First-principles data

| Formula | Symmetry | Method | Remark | Net magnetic moment [μB per atom] |
|---|---|---|---|---|
| Y2NiIn2Sn4 | Cmmm | r²SCAN+rVV10 | - | 0.00 |
| Sc2CBi | P6_3/mmc | r²SCAN+rVV10 | - | 0.00 |
| LiNiTe2O8 | P-1 | r²SCAN+U | the magnetic order is undecided | 0.08 |
| Nd2Fe4Ir13 | R3m | r2SCAN | 4f moments left out | 0.00 |
| Li4LaPd2 | P42/mnm | r2SCAN | - | 0.00 |
| Ti6VO12 | R-3 | r2SCAN | - | 0.26 |
| Sc4NiCu | F-43m | r2SCAN | - | 0.00 |
| LuBi15O24 | P1 | r²SCANh | - | 0.00 |
| BaAl3Si | I4mm | r2SCAN | - | 0.00 |
| IrZn7Ge8As12P4 | P1 | r2SCAN | - | 0.00 |
| MgSi2O5 | P-1 | r²SCAN+rVV10 | - | 0.00 |
| Ca3Ga3Ge2TaO14 | P321 | HSE06 | - | 0.00 |